Simulation summary

Formula	Symmetry	Case	Method	Result
V2MoGe6	C222	(001) surface, 13.2 Å film	PBEsol+DMFT	largest persistent d-electron local moment in the paramagnet 1.440 μ_B; max. d-shell μ_inst 2.352 μ_B; quasiparticle mass enhancement 1.844
MnCo3	R-3m	(0001) surface, 3.9 Å film	PBEsol+DMFT	largest persistent d-electron local moment in the paramagnet 3.679 μ_B; max. d-shell μ_inst 3.806 μ_B
Cu3Au-type Ni3In	-	Ru(In) center, 25% Ru	PBEsol+DMFT	largest persistent d-electron local moment in the paramagnet 0.488 μ_B; max. d-shell μ_inst 1.603 μ_B
Mn4As6S3	R3m	Si(As) center (site 2 of 4), 1 in 12	PBEsol+DMFT	largest persistent d-electron local moment in the paramagnet 0.318 μ_B; max. d-shell μ_inst 1.962 μ_B
BaLaNi2As2	P-3m1	Pb(As) center, 1 in 8	PBEsol+DMFT	largest persistent d-electron local moment in the paramagnet 0.159 μ_B; max. d-shell μ_inst 0.982 μ_B
Co3Al4	R-3m	-	PBEsol+DMFT	largest persistent d-electron local moment in the paramagnet 0.165 μ_B; max. d-shell μ_inst 1.338 μ_B; quasiparticle mass enhancement 1.345
RuNbO4	P-421m	-	PBEsol+DMFT	largest persistent d-electron local moment in the paramagnet 0.539 μ_B; max. d-shell μ_inst 1.459 μ_B; quasiparticle mass enhancement 2.126
Ta5Nb4Pd	P4/mmm	V(Ta)^0 center (next to 8 Nb and 6 Ta), 40-atom cell	PBEsol+DMFT	largest persistent d-electron local moment in the paramagnet 0.128 μ_B; max. d-shell μ_inst 1.747 μ_B
HfPt2Ni	P4/mmm	Au(Ni) center, 25% Au	PBEsol+DMFT	largest persistent d-electron local moment in the paramagnet 0.072 μ_B; max. d-shell μ_inst 1.011 μ_B
TiNbCo5Al	P4/mmm	V(Ti)^0 center, 32-atom cell	PBEsol+DMFT	largest persistent d-electron local moment in the paramagnet 0.564 μ_B; max. d-shell μ_inst 1.742 μ_B
Hf4Zr2TiN7	R3m	O(N) center (site 4 of 7), 14.3% O	PBEsol+DMFT	largest persistent d-electron local moment in the paramagnet 0.128 μ_B; max. d-shell μ_inst 1.440 μ_B
AgNiSO4F	P-1	neutral Ni vacancy (site 1 of 2), 32-atom cell	PBEsol+DMFT	largest persistent d-electron local moment in the paramagnet 1.892 μ_B; max. d-shell μ_inst 1.920 μ_B
ScHfRhCo	F-43m	(110) surface, 6.7 Å film	PBEsol+DMFT	largest persistent d-electron local moment in the paramagnet 0.300 μ_B; max. d-shell μ_inst 1.474 μ_B; quasiparticle mass enhancement 1.241
zirconium trisulfide	P21/m	Fe(S) center (site 1 of 3), 4.17% Fe	PBEsol+DMFT	largest persistent d-electron local moment in the paramagnet 2.307 μ_B; max. d-shell μ_inst 2.578 μ_B
FeCr2Se4	C2/m	(110) surface, 10.2 Å film	PBEsol+DMFT	largest persistent d-electron local moment in the paramagnet 3.427 μ_B; max. d-shell μ_inst 3.664 μ_B
ordered W0.8Mo0.2C	P-6m2	-	PBEsol+DMFT	largest persistent d-electron local moment in the paramagnet 0.059 μ_B; max. d-shell μ_inst 1.708 μ_B
Sc4Co3Ge	P4/mmm	-	PBEsol+DMFT	largest persistent d-electron local moment in the paramagnet 0.342 μ_B; max. d-shell μ_inst 1.446 μ_B; quasiparticle mass enhancement 1.553
ordered Hf0.5Ti0.5S2	P21/m	S(i)^0 center, 36-atom cell	PBEsol+DMFT	largest persistent d-electron local moment in the paramagnet 0.043 μ_B; max. d-shell μ_inst 1.415 μ_B
Ba4Cu3O6Se	Im-3m	-	PBEsol+DMFT	largest persistent d-electron local moment in the paramagnet 0.115 μ_B; max. d-shell μ_inst 0.727 μ_B
Fe10B4GaGe	I422	-	PBEsol+DMFT	largest persistent d-electron local moment in the paramagnet 1.362 μ_B; max. d-shell μ_inst 2.121 μ_B; quasiparticle mass enhancement 3.016
SrNiGe2	Cmcm	-	PBEsol+DMFT	largest persistent d-electron local moment in the paramagnet 0.045 μ_B; max. d-shell μ_inst 0.975 μ_B; quasiparticle mass enhancement 1.127
LiMnSb	P4/nmm	Sn(Sb) center, 1 in 8	PBEsol+DMFT	largest persistent d-electron local moment in the paramagnet 4.721 μ_B; max. d-shell μ_inst 4.752 μ_B
BaSrMnO4	I4mm	La(Sr) center, 1 in 4	PBEsol+DMFT	largest persistent d-electron local moment in the paramagnet 3.434 μ_B; max. d-shell μ_inst 3.605 μ_B
NbNi2	I4/mmm	(001) surface, 15.6 Å film	PBEsol+DMFT	largest persistent d-electron local moment in the paramagnet 0.145 μ_B; max. d-shell μ_inst 1.772 μ_B; quasiparticle mass enhancement 1.286